Calculated properties

We ran r2SCAN+rVV10 with HSE06 band edges on the point defect N_Se in Te2Se (P63mc) and found that its (3+/1-) thermodynamic transition level above the valence band edge is 0.34 eV and its (3+/1-) thermodynamic transition level below the conduction band edge is 0.47 eV. When Al on Zn's site in CdZn3Se4 (P-4m2) (site 2f at 0.5 0.5 0.26) is calculated with r2SCAN+rVV10 with HSE06 band edges, the (1+/0) thermodynamic transition level above the valence band edge is 2.09 eV and the (1+/0) thermodynamic transition level below the conduction band edge is 0.02 eV.